First-principles data

monolayer ZrS2 on a polar monolayer of CuGaP2Se6, √3×√3 on 1×1 cells, rotated by 30°, the polar layer strained to fit, as the polar layer's dipole switches from away from ZrS2 to toward it by rev-vdW-DF2 with spin-orbit coupling (remark: not checked against measurements) → change in the valence band offset (ZrS2's edge minus the polar layer's) -0.235 eV, change in the conduction band offset (ZrS2's edge minus the polar layer's) -0.290 eV, change in the mean electrostatic potential at ZrS2's atoms relative to the polar layer's 0.250 V